LaCo3CuC [P6/mmm], substitutional P impurity at the C site (P_C), site fraction 1/6 by BEEF-vdW -> DOS within ~0.4 eV of E_F 0.828 states/eV per atom
ordered BeAl0.5Ga0.5SiN3 [P1] by r2SCAN meta-GGA -> calculated bandgap 5.19 eV
Cs2Tl3Br5 [C2/m], S substituting for Br (next to 2 Tl), 1 in 15 by r2SCAN+D3(BJ) -> net magnetic moment of the simulation cell (spin only) 1 Bohr magnetons, largest atomic spin magnetic moment 0.439 Bohr magnetons
BaSr8As6 [R-3] by PET-OMAD-S (machine-learned potential) -> ΔE_f -1.11 eV per atom